| Crystal | Symmetry | Case | Functional | Result |
|---|---|---|---|---|
| Ni2Sn | P4/nmm, #129 | - | DFT (r2SCAN) | cell volume per atom 14.2 Å^3/atom |
| Ca3LaH9 | Cm, #8 | - | DFT (r2SCAN) | tensile modulus 84 GPa |
| BaCu2SnS4 | P3121 | - | hybrid DFT (HSE06) | cell volume per atom 23.4 Å^3/atom |
| MoIrPt2(001) | C2/m, #12 | slab: large | DFT (r2SCAN) | r²SCAN adsorption energy of H2O -0.55 eV; r²SCAN adsorption energy of NH3 -1.21 eV; E_ads(H2O) − E_ads(NH3) (r2SCAN) 0.66 eV |